DFT results

Crystal  Symmetry  Method  Result
HgBeSi2N4  I-4  r²SCAN  ρ 6.50 g/cm3; formation energy with respect to competing phases 391 meV atom⁻¹; E_coh 4.78 eV per atom
ottemannite tin sesquisulfide  Pnma  r2SCAN+rVV10  a-axis lattice thermal conductivity at 300 K (r2SCAN, phonon BTE) 0.97 W/mK; b-axis κl at T = 300 K obtained by solving the BTE with the r²SCAN functional 4.51 W/mK; c-axis lattice thermal conductivity at 300 K from the Boltzmann transport equation with r2SCAN 0.77 W/mK; thermal-conductivity-weighted median phonon mean free path at 300 K from r2SCAN BTE calculations 13.9 nm; isotopically pure average lattice thermal conductivity at 300 K (r2SCAN, BTE) 2.13 W/mK; r2SCAN BTE 4ph share of heat-carrying phonon scattering at T = 300 K 11.7 %
Ca3Ni2O6  I4/mmm  r²SCAN  atomic volume 11.6 Å3/atom
B2CS  I-42d  r²SCAN  elastic shear modulus 224 GPa; Young's modulus E 502 GPa